First-principles data

AsSeI (P2₁/c) (temp. 300 K) was studied in r²SCAN+rVV10, where its upper cut-off frequency enclosing 50% of the integrated spectral thermal conductivity κ(ω) for 100 nm grains equals 35 cm^-1 and its upper cut-off frequency enclosing 90% of the integrated spectral thermal conductivity κ(ω) for 100 nm grains equals 78 cm^-1.

CaGeSe₂ (Pmn2₁) (temp. 300 K) was studied in r²SCAN+rVV10, where its upper cut-off frequency enclosing 50% of the integrated spectral thermal conductivity κ(ω) for 100 nm grains equals 97 cm^-1 and its upper cut-off frequency enclosing 90% of the integrated spectral thermal conductivity κ(ω) for 100 nm grains equals 203 cm^-1.